Simulation summary

formula & symmetry & system & functional & result \\
\hline
Au$_{3}$CuHf$_{4}$(001) & Pmm2, orthorhombic & - & DFT (PBEsol) & specific surface energy 1.69 J m⁻² \\
Pd$_{2}$Ni$_{9}$B$_{10}$ & C2/m, monoclinic & - & DFT (PBEsol) & bulk modulus B$_{0}$ 271 GPa \\
TiHfMg$_{2}$O$_{6}$ & R$\bar{3}$, rhombohedral & neutral O vacancy, O-rich regime & r2SCAN+U & formation energy 6.48 eV \\
Al$_{4}$Mo & Im$\bar{3}$m, cubic & - & r2SCAN meta-GGA & magnetization M 0.00 μB per atom \\
Rb$_{2}$TiO$_{3}$ (rubidium metatitanate) & C2/m, monoclinic & - & r2SCAN meta-GGA & magnetization M 0.00 μB per atom \\
Zn$_{2}$Pt$_{4}$K & P4/mmm, tetragonal & - & r2SCAN meta-GGA & magnetization M 0.00 μB per atom \\
Zr$_{7}$GdO$_{15}$F & Cm, monoclinic & - & r2SCAN meta-GGA & ΔH$_{f}$ -3.74 eV per atom \\
WTi$_{4}$Sc$_{3}$N$_{8}$ & Cm, monoclinic & - & r2SCAN meta-GGA & magnetization M 0.00 μB per atom \\